r2SCAN gives an O atom (bonded to 1 In and 2 Ga; 3.05 Å from the defect) at interstitial H (charge -1; as H on metal; nearest metals Zn at 1.7 Å, Zn at 1.8 Å, In at 3.1 Å, In at 3.4 Å and Zn at 3.7 Å) in low-density amorphous structure of InGaZnO$_4$ at 5.24 grams per cubic centimetre (remark: not checked against measurements; a learned potential made the glass; the structure isn't a minimum in HSE06; usually not the lowest form at this charge; includes a lasting rearrangement of the glass; without the cell's charged background, about 0.2 eV higher per unit of positive charge; with the core hole its sign may differ) an initial-state contribution to the O 1s binding energy shift from the average over O atoms in the defect-free film of 0.41 eV and a defect-induced initial-state shift in the O 1s binding energy of the same atom of 0.00 eV.